DFT results

Within r2SCAN meta-GGA, a (11-20) film of ScAlN2 (about 9 Å thick ({110} on the underlying cubic axes), with In for the outermost Al) is found to have an ionization potential of 3.87 eV.
Within DFT (PBE), a (11-20) slab of Sn2SSe [R-3m] (d_slab = 8.4 Å) is found to have an ionization potential of 4.61 eV.
Within r2SCAN meta-GGA, a film, in (110) orientation, of BeSnP2 (~10 Å thick, indexed on the ordered crystal's axes, outermost P replaced by Sb) is found to have an ionization potential of 4.77 eV.
A (101) slab of platinum monosulfide [P4_2/mmc] (d_slab = 9.0 Å) was studied in r2SCAN meta-GGA, where its ionization potential equals 5.62 eV.
Within vdW-DF2, the (0001) surface of ilmenite CdSnO3 [R-3] (15.0 Å film) is found to have an ionization potential of 6.61 eV.
Experimentally, SiO2 (amorphous) has an ionisation energy of 9.4 eV. A (100) slab of stishovite (silicon dioxide) (d_slab = 10.6 Å) was studied in HSE06@PBE, where its ionization potential equals 9.98 eV.
A two-dimensional structure of 3R-MoSSe [R3m] (1 ML) was studied in r2SCAN+rVV10 (remark: doubtful), where its ionization potential equals 6.21 eV.
Within DFT (PBE), a (0001) slab of GdH3O3 [P6_3/m] (d_slab = 7.2 Å) is found to have an ionization potential of 5.33 eV.